Calculated properties

With PBEsol on HSE06 geometries, we obtain for an In–S defect pair (In_Ga–S_O) in monoclinic Ga2O3 (charge +1, spin 1/2, on the O site with 3 Ga at a mean 1.91 Å and the Ga site with 6 O at a mean 2.00 Å, about C1 symmetry, nucleus: S with 2 Ga at 2.23 to 2.34 Å, 1 O at 2.39 Å and 1 In at 2.53 Å, part of the defect and with the most spin) (remark: this charge is never the stable one) an e²Qq/h of ³³S of -26.1 MHz and a site spin magnetisation (Voronoi-cell integration) of 0.422 electrons.
With rev-vdW-DF2, we obtain for the reaction Ir(CH2CHCHCH2)(Cp)* → Ir(cyclo[CCHCHCHCH])(CH2CHCHCH2)* + H* on Ir(211) precovered with 7.7 CO per nm² (surface cell area 1.82 nm²) a d_TS(C-H), breaking bond of 1.47 Å, a transition-state imaginary-mode wavenumber with immobile slab atoms, sign dropped of 1137 cm-1, a net atomic Bader charges summed over the adsorbate in the transition state of 0.28 e and a change in forward activation energy on including zero-point energy of -0.23 eV.
Calculations on the band of the O-H stretch of weakly hydrogen-bonded OH bonded to Si (the higher in wavenumber of 2 such; 3 modes per cell) at the reacting site before the step O-H* + Hf(OMe)4 → O-Hf(OMe)3* + MeOH on α-cristobalite SiO2(101) surface with 4.9 single silanol groups per nm² (cell area 1.6 nm²) with PBEsol yield a mean length of the bonds involved in the stretch of 0.979 Å.
With rev-vdW-DF2, we obtain for NO on O-precovered Rh(111) (9.9 O/nm²) (surface cell area 1.01 nm²) (remark: this method missed its lab check on clean surfaces; the layer rearranges into a higher form than its reference, and a lower one may exist; the search may have missed a lower arrangement of the layer) a ΔE_ads (negative for stable adsorption) of -1.74 eV and a weakening of adsorption relative to the clean surface (positive if weaker) of 0.94 eV.
With PBEsol on HSE06 geometries, we obtain for a Ge–vacancy defect pair (Ge_Al–V_Al) in AlN (charge -1, spin 1/2, about Cs symmetry, nucleus: N with 3 Al at 1.79 to 1.80 Å, 3.4 Å from the atom with the most spin, mean of 2 alike) (remark: the sign means little, as η is near 1) an e²Qq/h (¹⁴N) of -0.19 MHz.
Calculations on Ir on Sb's site in stibnite Sb2S3 [Pnma] (on the 4c site with 5 S neighbours at a mean 2.70 Å) with r²SCAN+rVV10 (remark: this charge state isn't settled) yield an Ir–S nearest-neighbour bond length for charge +1 of 2.34 Å, a displacement of Ir from the lattice site in charge state +1 of 0.41 Å, an Ir–S nearest-neighbour bond length for charge 0 of 2.33 Å, a displacement of Ir from the lattice site in charge state 0 of 0.35 Å, an Ir–S nearest-neighbour bond length for charge -2 of 2.34 Å and a displacement of Ir from the lattice site in charge state -2 of 0.37 Å.
With PBEsol ΔSCF on r²SCAN+rVV10 geometries, we obtain for a surface Ga atom (bonded to 3 N, and to Cl of the adsorbate; 0.1 Å below the adsorbate-free surface's top heavy atom; one of 2 alike) beside intact adsorbed TiCl4 on clean GaN(10-10) (surface coverage 1.01 nm⁻²) (remark: its lab check passed, but had no case like this; partly dissociated, with a bond stretched by over 18%) a gallium 2p3/2 core-electron binding energy shift (ΔCEBE) from the same level in the substrate of 0.90 eV.
With ωB97M-V/SMD//B3LYP-D4 with 12 explicit outer waters, we obtain for the [Co(C6H15NO3)(H2O)2]2+ cation in aqueous media (octahedral, quartet, ligand bound by 3 alcohol OH and 1 amine N, protonated at coordinated alcohol O ×3; ligand, in any protonation state: triethanolamine) a total IAO charge on the outer water molecules of 0.44 e.
Calculations on the reaction Ti-O + HF → Ti-F + H-O of one molecule with one Ti-O bond in amorphous SrTiO3 (at one 1.84 Å bond picked for a low product, with the attacked Ti bonded to 5 O, and the leaving O to 1 Ti and 4 Sr at angles of 89°, 95°, 105° and 159° to the bond, before the molecule comes) with r²SCAN+rVV10 (remark: a learned potential made the glass) yield a Bader charge on Ti at the site of attack of 2.22 e and a QTAIM charge of the leaving O atom of -1.30 e.
Calculations on an O atom (bonded to 1 In, 1 Ga and 1 Zn; 1.80 Å from the defect) at interstitial H (charge +1; as a hydroxyl; nearest metals Zn at 2.5 Å, In at 2.5 Å, Ga at 2.7 Å, In at 2.7 Å and In at 2.9 Å) in amorphous indium gallium zinc oxide with an atomic ratio of In:Ga:Zn = 2:1:1 with HSE06 on r²SCAN geometries (remark: such values missed their lab check; a learned potential made the glass; includes a lasting rearrangement of the glass) yield a NQCC C_Q for ¹⁷O of 4.82 MHz.
Calculations on an In atom (neighbours O at 2.04, 2.04, 2.06 and 2.06 Å; nearest metal Ga at 3.16 Å; 2.24 Å from the defect) at an O vacancy (charge +2; the missing O was bonded to 2 In and 2 Zn; nearest metals Zn at 2.2 Å, In at 2.2 Å, Zn at 2.6 Å, In at 2.6 Å and Ga at 3.3 Å) in amorphous indium gallium zinc oxide with an atomic ratio of In:Ga:Zn = 5:1:6 with HSE06 ΔSCF on r²SCAN geometries (remark: not checked against measurements; a learned potential made the glass; without the cell's charged background, about 0.2 eV higher per unit of positive charge) yield an In 3d core-level shift (CLS) from the mean In binding energy in the pristine film of 0.76 eV.
Calculations on a C atom (bonded to O and 2 C; one of 2 alike) of intact adsorbed 2,2,6,6-tetramethyl-3,5-heptanedione (enol) on Al2O3 (amorphous, 7.2 surface OH per nm²) (surface coverage 0.45 nm⁻²) with r²SCAN on r²SCAN+rVV10 geometries (remark: one small patch, and a learned potential made the glass; the surface is metastable, as it has a lower form; less sure, as electrons probably drifted into a level that the hole pulls down) yield a QTAIM charge of C in the presence of the core hole, including the hole's charge of -0.46 e and an adsorbate Bader electron gain in the core-hole state (overstates charge transfer) of 0.13.
Calculations on an O dangling bond (backed by one Si) with added F near the interface of SiO2 on Si0.75Ge0.25(001) strained to Si (in the amorphous SiO2, 5.4 Å away from interface 1) with r²SCAN (remark: one site in one model; the site was built around H, so may be tight; a lower structure may be missing; the passivant doesn't stay bonded at the defect; the defect moves or rebonds away from this site; not checked against measurements) yield a F passivation (binding) energy vs. interstitial F at 5.3 Å depth in amorphous SiO2, E_F − E_V = 0 in Si0.75Ge0.25, positive if bound of -0.64 eV, an E_bind(F) referenced to F interstitial 5.3 Å deep in a-SiO2, E_F = (E_V + E_C)/2 of Si0.75Ge0.25, positive for binding of -0.92 eV and a binding energy of F referenced to interstitial F (5.3 Å into the amorphous SiO2), Fermi energy at the CBM of Si0.75Ge0.25, positive = bound of -1.21 eV.
With r²SCAN, we obtain for an In atom (with a share of the trapped electrons; neighbours O at 2.14, 2.20, 2.22, 2.30 and 2.53 Å; nearest metal In at 2.93 Å; 2.17 Å from the defect) at an O vacancy holding one H (charge -1; as H on metal; the missing O was bonded to 2 In and 2 Zn; nearest metals In at 1.9 Å, Zn at 2.1 Å, Zn at 2.1 Å, In at 2.2 Å and Zn at 3.5 Å) in amorphous InZnO_x (In/Zn = 1/2) (remark: such values missed their lab check, which had only other elements; a learned potential made the glass; it may ionize in a larger cell; metals trap two of the electrons, and in HSE06 such forms are almost never as stable as charge +1) a ¹¹⁵In C_Q of 259 MHz and a η (EFG) of 0.33.
Calculations on an N atom (bonded to 2 C and Ta; one of 5 alike) of intact adsorbed Ta(NMe2)5 on hydroxylated monoclinic ZrO2 (-111) facet with 4.5 μ-OH groups per nm² (surface coverage 0.75 nm⁻²) with r²SCAN+rVV10 (remark: at best metastable, as a reacted form is lower; a bond of the surface opens) yield a bond distance R(N–C) of 1.45 Å, a bond distance R(N–Ta) of 2.06 Å and a height above the topmost non-hydrogen atom of the adsorbate-free surface of 3.2 Å.
Calculations on diffusion of the pair of substitutional Ge and a vacancy on Al sites along the Σ5 (310)[001] symmetric tilt grain boundary in CsCl-type IrAl with PBEsol (remark: not checked against measurements) yield a ΔE_m ([001]) of 1.23 eV, a ΔE_m ([1-30]) of 3.90 eV, a lowest activation energy for migration along the boundary minus that in the bulk of -1.32 eV and a migration barrier in the easiest direction minus the bulk's, plus the segregation energy of -1.91 eV.